Computed values

ScSbSe2Te, 2D sheet by revTPSS (remark: doubtful) → EA 4.0 eV
HfSe2 (hafnium diselenide), 2D sheet, 180°-twisted bilayer with Se directly above non-interfacial Se by LDA (remark: doubtful) → EA 5.3 eV
ordered GaSe0.5S0.5, 2D sheet, bilayer, one layer rotated by 180°, S at the hollow site by HSE06@PBE (remark: doubtful) → EA 3.4 eV
ZrSSe, 2D sheet, bilayer, 180° twist, S on top of Se by optB88-vdW (remark: doubtful) → EA 5.7 eV
Bi2SeTe2, 2D sheet, bilayer, 180° twist, Te on top of Bi by LDA (remark: doubtful) → EA 4.9 eV
GaSe (gallium(II) selenide), 2D sheet, parallel-stacked bilayer, Se on top of Se by rVV10 → EA 4.2 eV
PbI2 (lead diiodide), 2D sheet, 180°-twisted bilayer with I directly above non-interfacial I by revPBE+D3 → EA 3.7 eV
Al2SeS, sheet by PW91 (remark: doubtful) → EA 4.0 eV
ordered In0.5Ga0.5Se, 2D sheet, bilayer, one layer rotated by 180°, Se at the hollow site by PBE+D3(BJ) (remark: doubtful) → EA 4.3 eV
BP, sheet, two layers, parallel, B over a hollow by revTPSS (remark: doubtful) → EA 4.2 eV
WS2 (tungsten disulphide), 2D sheet by r²SCAN+rVV10+SOC → EA 3.9 eV
InS, sheet, two layers, parallel, S over S by HSE → EA 4.3 eV
GaS, sheet by r²SCAN+D3(BJ) → EA 3.6 eV
InSe (indium monoselenide), 2D sheet, two stacked monolayers, same orientation, selenium over hollow sites by GGA-PBEsol → EA 4.5 eV
InGaSSe, 2D sheet, two stacked monolayers, same orientation, selenium over hollow sites by PBE+rVV10L (remark: doubtful) → EA 5.0 eV
ZrSeTe, 2D sheet, bilayer, 180° twist, Te on top of Zr by PBE+D3(BJ) (remark: doubtful) → EA 5.2 eV
HfSSe, 2D sheet, parallel-stacked bilayer, S on top of S by GGA-PBEsol → EA 5.2 eV
InTe (indium monotelluride), 2D sheet by PBEsol+D3 → EA 3.8 eV
WSSe, 2D sheet, bilayer, one layer rotated by 180°, Se at the hollow site by GGA-PBE (remark: doubtful) → EA 4.6 eV
PbSb2Te4, 2D sheet, parallel-stacked bilayer, Te on top of Te by HSEsol → EA 4.3 eV
GeBi2Te4, 2D sheet, bilayer, parallel stacking, Te above subsurface Te by rev-vdW-DF2 → EA 4.4 eV
MoTe2 (molybdenum ditelluride), 2D sheet by HSEsol → EA 3.6 eV
ordered In0.5Ga0.5S, 2D sheet, bilayer, one layer rotated by 180°, S at the hollow site by PBE+D3 (remark: doubtful) → EA 4.8 eV
Sb2Se2Te, sheet, two layers, turned 180°, Se over Sb by r²SCAN (remark: doubtful) → EA 4.1 eV
ordered In0.5Ga0.5Te, 2D sheet, bilayer, 180° twist, Te on top of Te by PBE0+D3(BJ)-ATM (remark: doubtful) → EA 3.4 eV
PbBr2 (lead dibromide), 2D sheet, parallel-stacked bilayer, Br on top of Br by HSE06@PBE → EA 4.0 eV
SnS2 (tin(IV) sulfide), 2D sheet, 2L, parallel, top-layer S over bottom-layer Sn by optB88-vdW → EA 5.7 eV
GeC (germanium carbide), 2D sheet, bilayer, 180° twist, C on top of Ge by HSE → EA 2.7 eV
LaLuGeI2, 2D sheet, bilayer, 180° twist, I on top of Lu by PBEsol+D3(BJ) (remark: doubtful) → EA 4.4 eV
ordered GaTe0.5Se0.5, 2D sheet by HSE06@PBE (remark: doubtful) → EA 3.8 eV
SnBiSbTe4, 2D sheet, bilayer, 180° twist, Te on top of Bi by LDA (remark: doubtful) → EA 4.6 eV
ordered InSe0.5S0.5, 2D sheet, bilayer, 180° twist, S on top of In by PBE+D3(BJ) (remark: doubtful) → EA 4.5 eV